Task: estimate the r2SCAN meta-GGA result for Ca2Cu9Au (Immm).
Answer: phonon-limited resistivity at 300 K along the most conductive direction (r2SCAN) 4.93 μΩ-cm, ratio of the largest to the smallest principal resistivity calculated with r2SCAN 1.76, r2SCAN electron-phonon resistivity at 77 K in the Ziman approximation 1.16 μΩ-cm, temperature coefficient of resistivity (TCR) due to electron-phonon scattering at 300 K, calculated with r2SCAN 0.356 % per K, electron transport lifetime τtr at 300 K (Drude model, r2SCAN) 19.1 fs and intraband plasma energy at the r2SCAN level 6.18 eV

Task: estimate the r2SCAN+rVV10 result for Li2Sn2Te3 (R-3m).
Answer: atomic volume 28.1 Å³/atom